Computed values

With HSE06, we obtain for Ga-site Be adjacent to Ga-site Fe in wurtzite gallium nitride (charge 0, spin 3, about C1 symmetry, nucleus: Ga with 4 N at 1.93 to 1.95 Å, 5.52 Å from the atom with the most spin) (remark: a state with opposed spins is lower; not HSE06's ground state; the isotropic part lacks core polarization) an isotropic hf interaction constant a of ⁶⁹Ga of -16.1 MHz and an axial hyperfine coupling constant b of ⁶⁹Ga (with A∥ = a + 2b) of 0.12 MHz.
With DD-PBE0 on HSE06 geometries, we obtain for Ga-site Zn adjacent to Li in an interstitial position in beta-gallium oxide (charge +1, spin 1/2, on the Ga site with 4 O at a mean 1.84 Å, about C1 symmetry, nucleus: Ga with 4 O at 1.81 to 1.90 Å, 1.9 Å from the atom with the most spin) (remark: the isotropic part lacks core polarization) an isotropic hf interaction constant a of ⁶⁹Ga of -59.1 MHz and an axial hyperfine coupling constant b of ⁶⁹Ga (with A∥ = a + 2b) of -0.89 MHz.